DFT results

## Sr2MgTe3 in P-3m1, P3m1 site ordering, fraction of unlike pairs = 17%
HSE results
E_form: -1.58 eV per atom

## ordered Ba0.5Ca0.5SrZnBi2 in Cm, (001) in-plane biaxial strain of +3%
r²SCAN results
computed Eg (direct): 0.206 eV

## InSCl in R3m
PET-MAD-S 1.6+D3(BJ) (machine-learned potential) results
incompressibility: 25 GPa

## Zr2HfTaC2N2 in C2/m, same cell size and shape as Ti2HfTaC2N2
r²SCAN results
density of states within about 0.4 eV of the Fermi energy: 0.249 states/eV per atom

## Hf2ReRh in P4/mmm
PET-OMat-S (machine-learned potential) results
incompressibility: 189 GPa

## Nb3Si2 in P4/mbm, at p = 5 GPa
GGA-PBEsol results
mean atomic volume: 15.2 Å³ per atom

## Al4Ni3Ag in P-4m2
r²SCAN results
E_form: -0.31 eV per atom

## In2B2N3As in P3m1
rev-vdW-DF2 results
E_form: -0.03 eV per atom